DFT results

When Rb (Im-3m) is calculated with revTPSS, the elastic tensor component C33 is 3.0 GPa, the elastic tensor component C44 is 2.1 GPa and the elastic tensor component C66 is 2.1 GPa. Measurements on Rb (Im-3m) find a C44 of 1.71 GPa (cubic, single crystal, 170 K).
We ran optB88-vdW on body-centered cubic Li and found that its elastic tensor component C33 is 14.9 GPa.
We ran vdW-DF3-opt2 on α-GeTe (R3m) and found that its elastic tensor component C33 is 43.4 GPa, its elastic tensor component C44 is 33.9 GPa and its elastic tensor component C66 is 38.4 GPa.